With RPBE//rev-vdW-DF2, we obtain for WF6* on Si-terminated tetragonal WSi2(112) with F* preadsorbed at 14.5 nm⁻² (A = 1.24 nm²) (remark: the same calculation in rev-vdW-DF2 missed its lab check on clean surfaces; the surface itself rearranges; the layer rearranges into a lower form than its reference; may include a further rebuilding of the surface; it binds differently on the clean surface) a change in adsorption energy relative to the clean surface (positive = weaker binding) of 0.42 eV.

Calculations on SiH2Cl adsorbed on Co/Si-terminated CoSi(100) precovered with 1.3 iPr-amd per nm² (1.56 nm² cell, iPr-amd: N,N'-diisopropylacetamidinate) with RPBE//rev-vdW-DF2 (remark: the same calculation in rev-vdW-DF2 missed its lab check on clean surfaces; the clean surface's cell may differ in width) yield a change in adsorption energy relative to the clean surface (positive = weaker binding) of 0.05 eV.